Q: What does mBEEF give for Na2LuScTe4 [P2/m]?
A: The hole effective mass (harmonic mean over directions) is 0.341 m₀.

Q: What does r2SCAN meta-GGA give for Sr2Ge3Se8 [C2/m]?
A: The mean atomic volume is 27.0 Å³ per atom.